Calculated properties

| formula | space group | system | method | mean atomic volume [Å³/atom] |
|---|---|---|---|---|
| BiSnSbTe4 | R3m | - | rVV10 | 34.8 |
| intermetallic NbMoIr2Al4 | P-4m2 | - | r2SCAN+SOC | 15.1 |
| Ga4NP2Sb | P3m1 | -1% [1-100] uniaxial strain | DFT-HSE06 | 19.8 |
| Na3EuBi2S6 (sodium europium bismuth sulfide) | C2/m | - | DFT-PBEsol | 23.3 |
| Ir6Zn3ZrAl2 | Immm | +0.75% biaxial strain in the (100) plane | DFT-r2SCAN | 14.3 |
| CsAlSeS | Ama2 | - | MACE-MPA-0 (machine-learned potential) | 37.0 |
| Ir5Co | P4/mmm | - | DFT-PBEsol | 13.5 |
| Hf2TaWS4Se4 | C2/m | - | r2SCAN+rVV10 | 21.7 |
| NiCu | R-3m | - | DFT-HSE06 | 11.5 |
| Y2Cu2Te | P-6m2 | - | HSEsol | 22.6 |
| Li2SrTiO4 (lithium strontium titanium oxide) | I-42m | - | LDA+U | 11.5 |
| CaCo2Si2 (calcium cobalt silicide) | I4/mmm | - | r2SCAN+rVV10 | 14.6 |